Calculated properties

Q: What does DFT (PBEsol) give for MgCd2F6 (space group P-3m1)?
A: The mass density is 5.530 g/cm³, the mean nearest-neighbor separation is 2.205 angstrom, the a-axis length is 3.740 angstrom, the c-axis lattice parameter is 9.000 angstrom and the ⟨d⟩ from the Mg site to its 8 NNs is 2.195 angstrom.

Q: What does DFT (PBE) give for Ru6TiGe3Si3 (space group P3m1)?
A: The mass density is 8.159 g/cm³, the mean nearest-neighbor separation is 2.475 angstrom, the a-axis length is 5.403 angstrom, the c-axis lattice parameter is 7.699 angstrom and the ⟨d⟩ from the Ru site to its 10 NNs is 2.630 angstrom.